First-principles data

Formula, Space group, Method, Remark, ω_max(Γ) [1/cm]
Ga₇P₃As₂Sb₂, "R3m, rhombohedral", GFN1-xTB (tight binding), without LO-TO splitting, 337
SrGeAs₂O₈, "C2/m, monoclinic", PBEsol, without LO-TO splitting, 905